Computed values

formula & symmetry & method & remark & formation energy per atom [eV atom⁻¹] \\
\hline
alpha-BaZrP$_{2}$O$_{8}$ & C2/m & RPA@r²SCAN & - & -3.04 \\
Li3NbO4 & I4/mmm & PBEsol & - & -2.44 \\
Ca-Au-Al compound Ca$_{5}$Au$_{4}$Al & P4/mmm & SevenNet-0 (machine-learned potential) & - & -0.69 \\
Ta-Nb compound Ta$_{3}$Nb & Cmcm & r²SCAN+rVV10 & doubtful: it includes the strain energy of another functional's geometry & 0.00 \\
Mg-Y-Ni compound MgY$_{2}$Ni$_{9}$ & R3m & SevenNet-0 (machine-learned potential) & - & -0.37 \\
Li-Mg-W-Pd compound Li$_{3}$MgW$_{2}$Pd$_{18}$ & I4mm & r²SCAN & - & -0.23 \\
Nb$_{4}$B$_{2}$PtSe & P$\bar{6}$m2 & MS-PBEl & doubtful: it includes the strain energy of another functional's geometry & -0.57 \\
ruthenium zirconium niobium nitride (RuZrNbN$_{2}$) & R3m & PBEsol & - & -0.92 \\